| Compound | Symmetry | System | Theory | ⁶⁹Ga quadrupole coupling constant [MHz] | Local spin population from Voronoi analysis [electrons] |
|---|---|---|---|---|---|
| alpha-GaN | - | Cd_Ga–Si_Ga, charge +1, spin 1/2, about C1 symmetry, nucleus: Ga with 4 N at 1.93 to 1.95 Å, 1.95 Å from the atom with the most spin, the higher in isotropic coupling's size of 2 such | DD-PBE0 on HSE06 geometries | 13.1 | -0.005 |
| beta-Ga2O3 | C2/m, No. 12 | Zn_Ga–H_i, charge +1, spin 1/2, on the Ga site with 4 O at a mean 1.84 Å, about C1 symmetry, nucleus: Ga with 4 O at 1.81 to 1.86 Å, 3.3 Å from the atom with the most spin | PBEsol on HSE06 geometries | -24.0 | -0.001 |